With r2SCAN on HSE06 geometries, we obtain for a S_O-In_Ga pair in beta-Ga2O3 (No. 12) (charge +1, spin 1/2, on the O site with 3 Ga at a mean 1.91 Å and the Ga site with 6 O at a mean 2.00 Å, about C1 symmetry, nucleus: Ga with 6 O at 1.92 to 2.06 Å, 3.17 Å from the atom with the most spin) (remark: this charge is never the stable one) a nuclear quadrupole coupling constant (NQCC) of gallium-69 of 9.76 MHz and a spin-up minus spin-down electron count in the atom's Voronoi cell of -0.004 electrons.
With DD-PBE0 on HSE06 geometries, we obtain for a v_N-Ca_Ga pair in wurtzite GaN (charge +1, spin 1/2, about Cs symmetry, nucleus: Ga with 4 N at 1.92 to 1.98 Å, 3.02 Å from the atom with the most spin, mean of 2 alike) a nuclear quadrupole coupling constant (NQCC) of gallium-69 of 12.3 MHz and a spin-up minus spin-down electron count in the atom's Voronoi cell of 0.004 electrons.